Computed values

- CoCu (space group P4/nmm): PET-OMat-S (machine-learned potential) lowest zone-center optical phonon frequency (negative if imaginary) 131.4 1/cm
- Hg<sub>3</sub>S<sub>2</sub>Se (space group P3m1, trigonal), at a pressure of 2 GPa: LDA lowest zone-center optical phonon frequency (negative if imaginary) 16.68 1/cm
- GeSi3 (space group R3m), at 0.5 GPa: PBE lowest zone-center optical phonon frequency (negative if imaginary) 93.29 1/cm
- NbS<sub>2</sub>, sheet, at the lattice parameters of VS<sub>2</sub>: PET-OMat-S (machine-learned potential) lowest zone-center optical phonon frequency (negative if imaginary) 227.9 1/cm
- Tl<sub>3</sub>I<sub>2</sub>Br (space group P-6m2, hexagonal): PBE lowest zone-center optical phonon frequency (negative if imaginary) 20.40 1/cm, average ε<sub>∞</sub> 5.093
- AuLiSe (space group P4/mmm, tetragonal): PBEsol lowest zone-center optical phonon frequency (negative if imaginary) -85.65 1/cm
- ordered InP<sub>0.5</sub>As<sub>0.5</sub> (space group R3m, rhombohedral): GFN1-xTB (tight binding) lowest zone-center optical phonon frequency (negative if imaginary) 17.29 1/cm
- SnSb (space group P6/mmm), at 1.5 GPa: LDA lowest zone-center optical phonon frequency (negative if imaginary) 25.16 1/cm
- Heusler MnPd<sub>2</sub>Ge (space group Fm-3m, cubic): r2SCAN lowest zone-center optical phonon frequency (negative if imaginary) 102.0 1/cm
- Fe<sub>2</sub>PtPd<sub>3</sub>Ni<sub>2</sub> (space group Pmm2, orthorhombic): SevenNet-l3i5 (machine-learned potential) lowest zone-center optical phonon frequency (negative if imaginary) 76.14 1/cm
- Zn4SSe2Te (space group Cm): Stillinger-Weber (force field) lowest zone-center optical phonon frequency (negative if imaginary) 78.77 1/cm
- AlP, sheet: PBE lowest zone-center optical phonon frequency (negative if imaginary) 52.62 1/cm
- antiperovskite Ca<sub>3</sub>SnO (space group Pm-3m, cubic): optB86b-vdW lowest zone-center optical phonon frequency (negative if imaginary) 115.2 1/cm
- ordered W<sub>0.75</sub>Mo<sub>0.25</sub>S<sub>2</sub> (space group P-6m2, hexagonal), ε = +1% along [1-100], all other strain components zero: CHGNet 0.3.0+D3(BJ) (machine-learned potential) lowest zone-center optical phonon frequency (negative if imaginary) 10.61 1/cm
- LaB2 (space group P6/mmm), +1.5% biaxial strain in the (11-20) plane: PET-MAD-S 1.6 (machine-learned potential) lowest zone-center optical phonon frequency (negative if imaginary) 229.0 1/cm
- AcH<sub>2</sub> (space group Fm-3m, cubic), uniaxial strain ∥ [111]: -2.25%: r2SCAN lowest zone-center optical phonon frequency (negative if imaginary) 788.0 1/cm
- AgCuS (space group Cmcm): r2SCAN lowest zone-center optical phonon frequency (negative if imaginary) 27.71 1/cm
- alpha-GaN, at a pressure of 10 GPa: GFN1-xTB (tight binding) lowest zone-center optical phonon frequency (negative if imaginary) 93.45 1/cm
- Ta3VO10 (space group Amm2), +4.5% shear strain between [001] and [100]: PBEsol lowest zone-center optical phonon frequency (negative if imaginary) -91.45 1/cm, average ε<sub>∞</sub> 4.662, long-wavelength refractive index n<sub>∞</sub> averaged over polarisation directions 2.159
- chalcopyrite AgGaS<sub>2</sub>, at a pressure of 2 GPa: PBEsol lowest zone-center optical phonon frequency (negative if imaginary) 28.24 1/cm
- SrAuSi3 (space group I4mm): PET-MAD-S 1.6 (machine-learned potential) lowest zone-center optical phonon frequency (negative if imaginary) 99.90 1/cm
- ordered In<sub>0.75</sub>Ga<sub>0.25</sub>Te<sub>0.5</sub>Se<sub>0.5</sub> (space group P3m1, trigonal): rev-vdW-DF2 lowest zone-center optical phonon frequency (negative if imaginary) 15.98 1/cm
- Sc2O2Se (space group I4/mmm): MACE-MPA-0 (machine-learned potential) lowest zone-center optical phonon frequency (negative if imaginary) 21.50 1/cm
- PtNiGeSi (space group Pmn2<sub>1</sub>, orthorhombic): MACE-MPA-0 (machine-learned potential) lowest zone-center optical phonon frequency (negative if imaginary) 64.36 1/cm